Simulation summary

Calculations on an O atom (bonded to 2 In and 1 Ga at 1.83 to 2.09 Å) in a-In-Ga-O (cation ratio In:Ga = 3:1) (sample 1, generated by quenching, no defect introduced) with r2SCAN (remark: such values missed their lab check; a learned potential made the glass) yield a quadrupole coupling C_Q of ¹⁷O of 5.37 MHz and a field-gradient asymmetry η of 0.29.

With PBEsol, we obtain for a 3-atom Rh cluster on α-cristobalite SiO2(101) with 4.9 single silanols per nm² (lowest form found, unreacted with the surface) (remark: the same calculation in r2SCAN+rVV10 missed its lab check; rests on an intact structure that is metastable against reacting with the surface) an energy per atom relative to the bulk metal of 3.54 eV and a binding energy per atom against free atoms (positive if bound) of 3.13 eV.

Calculations on the aqueous cleavage of the B-O bond of B(OH)2-OPO(OH)2 (a cluster model of borophosphosilicate glass) by F⁻ (3 additional explicit H₂O, etchant at 1 mol L⁻¹, associative reaction path) with PBE0-D3(BJ)/SMD//B3LYP-D4 (remark: this method missed its lab check; the change with temperature is unreliable) yield a log10 of the Eyring rate per bond in s⁻¹ (80 °C, 1 mol/L of etchant) of 7.7.

Calculations on Al5W (space group P6_322, No. 182) (crystal structure from r2SCAN) with r²SCAN+SOC + Boltzmann transport with a constant mean free path (remark: the same calculation in r2SCAN missed its lab check) yield an apparent carrier density from the size of the mean Hall coefficient at 295 K of 1.72 ×10²² cm⁻³ and a Hall mobility at 295 K per nm of mean free path of 1.47 cm²/(V s).

With r²SCAN on r²SCAN+rVV10 geometries, we obtain for La substituting for Hf paired with an O vacancy at the 180° domain wall on (010) in polar orthorhombic (Pca2₁) HfO2 (wall: locally Pbca with tetragonal pattern reversed and polar layers in register, charge: +1, defect positions: (0, 0, 0) and (0.25, -0.25, 0.25) in nonpolar parent cell, site: O (CN 3), wall area per complex: 53 Å²) (remark: not checked against measurements; the defect's form is only metastable; uncorrected for its images' field, which can attract the wall) a size of its energy difference between the two domains of 0.320 eV.

With RPBE//rev-vdW-DF2, we obtain for the reaction Al(dmap)I2* → Al(dmap)I* + I* on Al-terminated θ-CuAl2(001) (dmap: 1-dimethylamino-2-propoxide) (remark: this method puts whole depositions too far uphill) a reaction energy (each species adsorbed separately) of -0.17 eV.

Calculations on an In atom (bonded to 4 O and 1 H; to 5 O without the defect; 1.88 Å from the defect) at interstitial H (charge -1; as H on metal; nearest metals Zn at 1.7 Å, In at 1.9 Å, In at 2.8 Å, Zn at 3.0 Å and Zn at 3.2 Å) in amorphous oxide with a metal composition of In:Ga:Zn = 3:1:2 with r2SCAN (remark: such values missed their lab check, which had only other elements; a learned potential made the glass; usually not the lowest form at this charge; includes a lasting rearrangement of the glass; the sign means little, as η is near 1) yield a quadrupole coupling C_Q of ¹¹⁵In of 321 MHz and a field-gradient asymmetry η of 0.96.

Calculations on Fe_Mo in free-standing monolayer 2H-MoTe2 with HSE06 (remark: a hybrid suits the metal reservoir poorly; not checked against measurements) yield a formation energy when neutral (from bcc Fe and bcc Mo) of 2.19 eV.

Calculations on an O atom (of a hydroxyl; neighbours Zn at 2.12 Å (which has 4 O), In at 2.17 Å (5 O), In at 2.21 Å (6 O); H at 0.986 Å; 0.99 Å from the defect) at interstitial H (charge +1; as a hydroxyl; nearest metals In at 2.5 Å, Zn at 2.6 Å, In at 2.6 Å, Zn at 2.7 Å and Ga at 2.9 Å) in a-InGaZnO4 (low density, 5.53 g/cc) with r²SCAN with half a core hole (remark: such values missed their lab check; a learned potential made the glass; includes a lasting rearrangement of the glass) yield a shift of the onset of the O K-edge absorption (relative to the same atom without the defect) of 1.68 eV and a shift of the centroid of the O K-edge absorption (relative to the same atom without the defect) of 1.41 eV.

With HISS, we obtain for substitutional Co on the Si site in 4H-silicon carbide (Si_h site, net magnetic moment 3 μB at q = 0 and 4 μB at q = -1, not the lowest-energy form but a metastable one at q = 0) (remark: the spin is unsure; this method missed its lab check) a transition level above valence band (0/-1) of 0.99 eV and a transition level below conduction band (0/-1) of 2.69 eV.

Calculations on dissociative electron attachment to gas-phase ReS yielding S⁻ and Re with CCSD(T)//ωB97X-D3(BJ) (remark: not checked against measurements; a ground state's spin is unsure) yield a thermochemical threshold energy at 0 K of 1.56 eV.

With r2SCAN, we obtain for Bi on Ge's site next to a vacancy of Ge in diamond-cubic Ge (space group Fd-3m) (net spin 2 μB at charge -1 and 1 μB at charge -2) (remark: the spin is unsure; depends on the cell's size; such energies were too low in their lab check) a vertical emission energy if radiative (electron capture at charge -1) of 0.17 eV, a vertical photoionization energy (electron release from charge -2) of 0.21 eV, a vertical emission energy if radiative (hole capture at charge -2) of 0.23 eV and a vertical photoionization energy (hole release from charge -1) of 0.28 eV.